Calculated properties

HSE06 predicts that ZnRh2 (Fd-3m) (remark: without LO-TO splitting) has a highest-frequency Γ mode without LO–TO splitting of 359 1/cm.
GFN1-xTB (tight binding) gives Ge4C (C2/m, monoclinic) (remark: without LO-TO splitting) a highest-frequency Γ mode without LO–TO splitting of 508 1/cm.
HSE06+D3(BJ) gives Ta2Sn2S7Se (P3m1, trigonal) (remark: without LO-TO splitting) a highest-frequency Γ mode without LO–TO splitting of 406 1/cm.
MACE-MPA-0 (machine-learned potential) gives Sr2NiCuSb2 (P-6m2, hexagonal) ((0001) in-plane biaxial strain of -2.4%) (remark: without LO-TO splitting) a highest-frequency Γ mode without LO–TO splitting of 203 1/cm.
AM05 predicts that NaLi2BrI2 (I4/mmm, tetragonal) (at 3 gigapascals) (remark: without LO-TO splitting) has a highest-frequency Γ mode without LO–TO splitting of 212 1/cm.
r²SCAN predicts that Li5NBr2 (Immm) (remark: without LO-TO splitting) has a highest-frequency Γ mode without LO–TO splitting of 655 1/cm.
r²SCAN gives MgHg2S3 (Cmc2_1, orthorhombic) (remark: without LO-TO splitting) a highest-frequency Γ mode without LO–TO splitting of 347 1/cm.
PBEsol predicts that CdAs2 (I4122) (remark: without LO-TO splitting) has a highest-frequency Γ mode without LO–TO splitting of 253 1/cm.
MACE-MPA-0 (machine-learned potential) gives Pt3Si (Pm-3m, cubic) (remark: without LO-TO splitting) a highest-frequency Γ mode without LO–TO splitting of 193 1/cm.
PBEsol gives La2NiAg (R3m) (remark: without LO-TO splitting) a highest-frequency Γ mode without LO–TO splitting of 145 1/cm.
PBEsol gives YPtInAl4 (P4/mmm) (remark: without LO-TO splitting) a highest-frequency Γ mode without LO–TO splitting of 354 1/cm.
LDA gives Zn4SSe2Te (Pmm2) (+3.6% shear strain between [100] and [010]) (remark: without LO-TO splitting) a highest-frequency Γ mode without LO–TO splitting of 298 1/cm.
HSE06 predicts that Pb3SnO6 (R-3, rhombohedral) (remark: without LO-TO splitting) has a highest-frequency Γ mode without LO–TO splitting of 694 1/cm.
PBEsol predicts that ordered Sc0.5Al0.5N (P-3m1, trigonal) (remark: without LO-TO splitting) has a highest-frequency Γ mode without LO–TO splitting of 747 1/cm.
PBEsol gives Cd2HgS2Te (P3m1, trigonal) (remark: without LO-TO splitting) a highest-frequency Γ mode without LO–TO splitting of 283 1/cm.
PBEsol predicts that Ag2PbBr4 (C2/m) (remark: doubtful: the cell may not be fully relaxed; without LO-TO splitting) has a highest-frequency Γ mode without LO–TO splitting of 163 1/cm.